First-principles data

Within optB88-vdW//rev-vdW-DF2, the reaction 5 Ti(CH3)2Cp2(g) + 12 SiHCl3(g) → Ti5Si3(s) + 9 SiCl4(g) + 10 CpH(g) + 5 C2H4(g) + 6 H2(g) (remark: this method missed its lab check, putting depositions too far uphill) is found to have a ΔE_elec of reaction of 9.28 eV, a Gibbs free energy change at 200 °C for gaseous reactants and products each at 1 bar of 0.34 eV, a Gibbs free energy change at 300 °C for gaseous reactants and products each at 1 bar of -1.36 eV and a Gibbs free energy change at 400 °C for gaseous reactants and products each at 1 bar of -3.01 eV. the reaction 2 Ni(CH2CHCH2)2(g) + 13/2 [AlH(CH3)2]2(g) → Ni2Al3(s) + 4 Al(CH2CHCH2)(CH3)2(g) + 6 Al(CH3)3(g) + 13/2 H2(g) was studied in rev-vdW-DF2 (remark: this method missed its lab check, putting depositions too far uphill), where its ΔE_elec of reaction equals -0.50 eV, its Gibbs free energy change at 200 °C for gaseous reactants and products each at 1 bar equals -6.30 eV, its Gibbs free energy change at 300 °C for gaseous reactants and products each at 1 bar equals -7.42 eV and its Gibbs free energy change at 400 °C for gaseous reactants and products each at 1 bar equals -8.54 eV.